DFT results

We ran HSE06 on Sr3SeTe2 (space group No. 71) and found that its ΔHf is -2.04 eV per atom.

We ran rVV10 on a sheet of Nb3ReSe8 (space group Cm) (1 layer) and found that its electron affinity χ is 5.42 eV.